Computed values

We ran r2SCAN+rVV10 on lithium- and titanium-codoped wurtzite GaN, with 8.33% and 16.7% of cation sites occupied, respectively (fully relaxed, single Ga36Ti8Li4N48 SQS, single domain) (remark: not checked against measurements) and found that its elastic constant C11 is 301 GPa, its elastic constant C12 is 128 GPa, its elastic constant C13 is 104 GPa, its elastic constant C33 is 300 GPa and its elastic constant C44 is 80 GPa.

When cation-codoped polar orthorhombic HfO2 containing Sc (12.5% of cation sites) and Mo (6.25% of cation sites) (at zero stress, single quasirandom Hf26Sc4Mo2O64 supercell without domain walls, tensor axes: 1 long axis, 3 along P (P = 0 in fluorite)) is calculated with HSE (remark: not checked against measurements), the elastic constant C11 is 276 GPa, the elastic constant C22 is 371 GPa, the elastic constant C33 is 379 GPa, the elastic constant C23 is 111 GPa, the elastic constant C13 is 64 GPa and the elastic constant C12 is 97 GPa.

We ran GGA-PBEsol on cation-codoped polar orthorhombic Hf0.5Zr0.5O2 containing Ba (6.25% of cation sites) and W (6.25% of cation sites) (at zero stress, single quasirandom Hf14Zr14Ba2W2O64 supercell without domain walls, tensor axes: 1 long axis, 3 along P (P = 0 in fluorite)) (remark: not checked against measurements) and found that its elastic constant C11 is 274 GPa, its elastic constant C22 is 335 GPa, its elastic constant C33 is 328 GPa, its elastic constant C23 is 124 GPa, its elastic constant C13 is 93 GPa and its elastic constant C12 is 116 GPa.

We ran GGA-PBEsol on polar orthorhombic (Pca21) HfO2 with Sr on 6.25% of the cation sites and W on 6.25% of the cation sites (stress-free, one quasi-random Hf28Sr2W2O64 cell, single domain, axis 1 the long one and 3 along the polarization as counted from fluorite) (remark: not checked against measurements) and found that its elastic constant C11 is 332 GPa, its elastic constant C22 is 365 GPa, its elastic constant C33 is 355 GPa, its elastic constant C23 is 125 GPa, its elastic constant C13 is 106 GPa and its elastic constant C12 is 132 GPa.